{"formula": "baddeleyite (zirconium(IV) oxide)", "case": "Mg–N defect pair (Mg(Zr)–N(O)), charge state +3, at the O site coordinated by 3 Zr at 2.05–2.16 Å", "xc": "r2SCAN", "Bader charge of O (one atom 1.3 Å from the defect's centre) [e]": -0.76, "Bader charge of O (one atom 1.4 Å from the defect's centre) [e]": -0.74, "Bader charge of O (one atom 2.4 Å from the defect's centre) [e]": -1.43, "Bader charge of O (one atom 2.7 Å from the defect's centre) [e]": -1.38, "Bader charge of Zr (one atom 2.9 Å from the defect's centre) [e]": 2.59, "Bader charge of O (mean over 2 atoms 2.9 Å from the defect's centre) [e]": -1.38}
{"formula": "hafnium diboride", "sg": "P6/mmm", "case": "Ir diffusing by the vacancy mechanism, substituting for Hf, as a complex with a vacant Hf site", "xc": "PBEsol on r2SCAN geometries", "remark": "not checked against measurements; may not be converged with the cell's size", "solute-vacancy binding energy (positive if they attract) [eV]": 0.68}